Computed values

Zn$_{4}$SrSi$_{3}$ in P4/mmm, No. 123 by r2SCAN meta-GGA → unscreened intraband plasma energy 3.71 eV, minimum unscreened plasma energy over polarizations 3.40 eV, energy of the lowest plasmon mode 14.19 eV, total solar absorptance of an opaque surface 46 %, visible light transmittance of a 10 nm film 17 %, hyperbolic window width 0.00 eV
KAsO$_{3}$ in Pbcn, No. 60 by r2SCAN meta-GGA → EFG V$_{zz}$ (As) -19.9 ×10²¹ V/m², As quadrupolar asymmetry parameter η$_{Q}$ 0.51, absolute value of the nuclear quadrupole coupling constant of arsenic 149 MHz, highest As NQR frequency 77.9 MHz
trigonal Co$_{3}$B$_{7}$O$_{13}$Cl boracite by r²SCAN+U → magnetic moment per atom 0.00 μB/atom
C$_{20}$H$_{22}$N$_{8}$Pd in P$\bar{1}$, No. 2 by r²SCAN+rVV10 → 4d-projected electron count per Pd site in the occupied bands 8.7, Pd 4d-band center vs. VBM (occupied states) -2.04 eV, 2p-projected electron count per C site in the occupied bands 2.8, C 2p-band center vs. VBM (occupied states) -5.30 eV, 2p-projected electron count per N site in the occupied bands 3.5, N 2p-band center vs. VBM (occupied states) -4.48 eV
Pt$_{3}$Ni$_{3}$Co$_{2}$ in Immm, No. 71 by r2SCAN meta-GGA → μ_0M_s 0.86 T, spin polarization P at the Fermi energy -75 %
Sc4Zr in I4/m by r2SCAN meta-GGA → slope of ln(magnetic moment) vs. ln(volume) 15.0, bulk modulus under hydrostatic loading 54.8 GPa
NpBaK$_{2}$F$_{8}$ in I$\bar{4}$m2, No. 119 by r²SCAN+U → μ_0M_s 0.17 T
CsCd2MnI8 in P-1 by r²SCAN+U+rVV10 → 5p-projected electron count per I site in the occupied bands 5.5, I 5p-band center vs. VBM (occupied states) -1.55 eV